DFT results

r2SCAN+SOC predicts that Ge substituting for As (site 1 of 2) in La5As4Sb [Immm] (1 in 12) has a DOS near E$_{F}$ (about ±0.4 eV) of 0.314 states/eV per atom.